compound, space group, system, theory, remark, result
half-Heusler PtYbSb(1 1 0), -, 6.9 Å film, DFT-HSE06, -, E_vac − EF 3.73 eV
ordered Ta₀.₅Nb₀.₅Co₂Al, No. 123, -, DFT-PBEsol, -, net spin moment 0.50 μB per atom
InAgLaMg, No. 216, -, optB86b-vdW, doubtful: it includes the strain energy of another functional's geometry, formation energy from the elements -0.37 eV/atom
rock-salt YS(0 0 1), No. 225, 8.2 Å film, DFT-r2SCAN, -, mean nearest-neighbour distance 2.676 Å; film thickness (nucleus to nucleus) 5.879 Å; minimum atomic pair distance r_min 2.573 Å